{"formula": "Mg-doped antipolar orthorhombic Pbca HfO2 with 3.12% Mg on the cation sites and 1.56% charge-compensating O vacancies on the O sites", "case": "epitaxially strained to the (111) plane of the polar phase at -2% biaxial strain, in its own lowest-energy orientation, single Hf31MgO63 SQS", "xc": "HSE06 on r²SCAN+rVV10 geometries", "remark": "not checked against measurements", "ΔE vs. polar Pca21 film [meV per formula unit]": -18.4}
{"formula": "F-terminated Si(111) with one F per top-layer Si atom", "case": "etch step (*Si)3SiF + CF3(g) → (*Si)2SiF(CF3) + *Si• (CF3• breaking the Si-Si back bond), cell area 1.15 nm²", "xc": "rev-vdW-DF2//r²SCAN+rVV10", "remark": "r2SCAN+rVV10 missed its lab check on barriers; its electronic state is in doubt; semilocal DFT tends to lower or remove radicals' barriers", "Ea,reverse relative to an intermediate [eV]": 0.92}
{"formula": "F atom loss from gaseous BiF3 to form BiF2", "xc": "r²SCAN-D4//ωB97X-D3(BJ)", "remark": "not checked against measurements", "bond dissociation energy D_0 [eV]": 4.45}
{"formula": "gas-phase ion-pair formation e⁻ + Cu(allyl) → Cu⁻ + allyl⁺ + e⁻", "xc": "CCSD(T)//ωB97X-D3(BJ)", "remark": "not checked against measurements", "thermochemical onset at 0 K [eV]": 8.80}
{"formula": "OH-terminated amorphous InGaZnO4 (6.9 OH nm⁻²)", "case": "surface Zn atom (bonded to 3 O, and to F of the adsorbate; 1.4 Å below the adsorbate-free surface's top heavy atom) beside reacted NF3 (split into FNO (with O from the slab, with no bond to the surface), F (on Ga and Zn) and F (on Ga)), coverage = 0.86/nm2", "xc": "r²SCAN ΔSCF on r²SCAN+rVV10 geometries", "remark": "its lab check passed, but had no case like this; one small patch, and a learned potential made the glass; the surface is metastable, as it has a lower form; other products may be lower", "ΔEB(Zn 2p3/2) relative to the substrate line [eV]": 0.77, "initial-state Zn 2p3/2 chemical shift referenced to the substrate signal [eV]": 0.25, "relaxation contribution to the Zn 2p3/2 chemical shift with respect to the substrate peak [eV]": 0.52}
{"formula": "Ta2Si", "sg": "I4/mcm", "case": "substitutional C (C_Ta) in the off-centre configuration", "xc": "PBEsol + defect scattering theory", "remark": "not checked against measurements; spin-orbit coupling would change it", "Δρ0,avg/c in the dilute limit [μΩ cm per at.%]": 67.9}
{"formula": "amorphous SiO2 with 4.1 OH per nm²", "case": "reaction O-H* + Ru(dmpd)2 → O-Ru(dmpd)* + Hdmpd (Ru(dmpd)2 = bis(2,4-dimethylpentadienyl)ruthenium) at a full inhibitor layer of bis(dimethylamino)dimethylsilane (bound by SiMe2(NMe2)2 + H* → SiC4H12N* + C2H7N; 2.1 per nm²), less one molecule per cell,, 1.45 nm² cell", "xc": "r²SCAN+rVV10", "remark": "not checked against measurements; one patch of a glass that a learned potential made; the reference layer relaxed to a lower form; the slab has a lower form", "ΔE‡ relative to the separated reactants [eV]": 0.51, "reaction barrier from the adsorbed state [eV]": 1.29, "increase in TS energy caused by the inhibitor, relative to the uninhibited surface, each at its best site [eV]": 0.41, "ΔE_rxn (separated reactants → adsorbed products) [eV]": -0.44, "reaction energy to the fully separated products, referenced to the separated reactants [eV]": 1.10}
{"formula": "Si28B6P4O75 glass (a borophosphosilicate with Si, B and P in the atomic proportions 14:3:2)", "case": "reaction B-O + HCl → B-Cl + H-O of one molecule with one B-O bond, encounter complex before reaction at one bond taken as typical, 1.36 Å long, attacked B 3-fold coordinated by O, leaving O attached to 1 B and 1 Si at 137° from the bond", "xc": "r²SCAN+rVV10", "remark": "the glass is a bond-switching model", "atoms-in-molecules (AIM) charge on the B undergoing attack [e]": 2.44, "Bader charge q(O) of the leaving atom [e]": -1.62, "q_Bader(Cl of the molecule) [e]": -0.37, "Bader charge on the transferred H atom [e]": 0.37}
{"formula": "uncovered (10-10) face of ZnO in the wurtzite structure", "case": "reaction MoO2Cl* → MoO2* + Cl* (further dissociation; following MoO2Cl2 → MoO2Cl* + Cl*; the grafted Mo is bonded to two O of the surface), surface supercell of 1.34 nm²", "xc": "r²SCAN+rVV10", "transition-state Bader charge of the reacting O atom [e]": -1.28, "transition-state Bader charge of the reacting Zn atom [e]": 1.27, "transition-state Bader charge of the reacting Mo atom [e]": 2.66, "transition-state Bader charge of the reacting Cl atom [e]": -0.65}
{"formula": "baddeleyite (ZrO2)", "case": "F_i defect, total magnetization (μB): 2 for q = +1, 1 for q = 0, metastable minimum for q = +1", "xc": "HISS", "remark": "the same atoms are lower as another defect; such values missed their lab check", "classical (Franck-Condon) emission energy for radiative electron capture at charge +1 [eV]": 3.96}
{"formula": "Ir(CO)⁻ + CO channel of dissociative attachment to Ir(CO)2 in the gas phase", "xc": "ωB97M-V//ωB97X-D3(BJ)", "remark": "not checked against measurements; unsure, as CCSD(T) disagrees; includes a large, rough spin-orbit shift", "thermochemical onset at 0 K [eV]": 1.07}
{"formula": "conversion of the ring species cyclo[CCCH2CH2CCHCH2CH]* to cyclo[CCCH2CH2CCCH2CH]* with release of H* onto Ir(111)", "xc": "harmonic transition-state theory on rev-vdW-DF2", "remark": "this method missed its lab check on barriers", "log10(kf/s⁻¹) at 200 °C": 6.9, "log10(kf/s⁻¹) at 300 °C": 8.0, "log10(kf/s⁻¹) at 400 °C": 8.8, "base-10 logarithm of the per-site reverse rate constant in s⁻¹ at 300 °C and unit coverages": 6.2}